Crystal, System, Functional, Remark, Result
an isolated pair of neutral Ne and Cs atoms, "lowest electronic state found, spin-unrestricted", scalar-relativistic r2SCAN, "spin-contaminated, so the true ground state's may differ", net unpaired electron count at an internuclear distance of 0.6 Å 1
"S–Ga pair (neutral atoms, isolated)", "lowest electronic state found, spin-unrestricted", scalar-relativistic Hartree-Fock, unlike r2SCAN's, net unpaired electron count at an internuclear distance of 0.3 Å 3